Calculated properties

Cl dopant at the O site of amorphous Ga-Zn-O with cation ratio Ga:Zn = 1:5, at an O site with original bond lengths of 1.80 and 1.82 Å (Ga–O) and 1.96 Å (Zn–O) by HSE06 (relaxed in HSE06) (remark: a learned potential made the glass; not checked against measurements; one site in one model; includes a lasting rearrangement of the glass) → Fermi level, counted upwards from the conduction band minimum, at which the ion takes two electrons and parts into a neutral O vacancy and a distant ion (charge +1) 0.46 eV
fluorine incorporated in place of oxygen in an amorphous oxide of In, Ga and Zn in the atomic ratio 1:1:2, where the host O atom was bonded to Zn at 1.93, 2.01 and 2.11 Å and to In at 2.08 Å by HISS (remark: a learned potential made the glass; not checked against measurements; one site in one model; includes a lasting rearrangement of the glass) → Fermi level, counted upwards from the conduction band minimum, at which the ion takes two electrons and parts into a neutral O vacancy and a distant ion (charge +1) -0.30 eV
F occupying the oxygen site in a-InGaZnO4, mean over 6 sites with 1 In + 1 Ga + 1 Zn around the replaced O by DFT-HSE06 (remark: a learned potential made the glass; not checked against measurements; some of the neutral vacancies are shallow in r2SCAN, and may ionise in a larger cell) → Fermi level, counted upwards from the conduction band minimum, at which the ion takes two electrons and parts into a neutral O vacancy and a distant ion (charge +1) 0.61 eV
Cl on O's site in amorphous In-Ga-Zn oxide (In:Ga:Zn = 1:3:2), at an O site originally bonded to Ga at 1.84 Å, Ga at 1.85 Å, Zn at 1.99 Å by HISS (remark: a learned potential made the glass; not checked against measurements; one site in one model) → Fermi level, counted upwards from the conduction band minimum, at which the ion takes two electrons and parts into a neutral O vacancy and a distant ion (charge +1) -0.25 eV